Simulation summary

crystal; case; theory; remark; quadrupole coupling C_Q of ⁷¹Ga [MHz]
amorphous InGaZnO4 with a low mass density of 5.24 g cm⁻³; "Ga atom (bonded to 5 O; 3.73 Å from the defect) at an O vacancy holding two H (charge 0; as two H on metals; the missing O was bonded to 2 In and 2 Zn; nearest metals In at 1.9 Å, In at 2.2 Å, Zn at 2.3 Å, Zn at 2.3 Å and Ga at 3.4 Å)"; HSE06 on r²SCAN geometries; "such values missed their lab check; a learned potential made the glass"; -15.6